## Ba2Zn2As3 in #12
r²SCAN results
volume: 27 Å³ per atom